Calculated properties

With r²SCAN, we obtain for tetragonal WPt [P4/nmm] a lattice constant a of 2.744 Å, a lattice constant c of 8.246 Å, a density of 20.27 g/cm³ and a mean distance to the nearest neighbour of 2.723 Å.
With optB86b-vdW, we obtain for Al2NP [Pmm2] a formation energy of -0.9 eV/atom.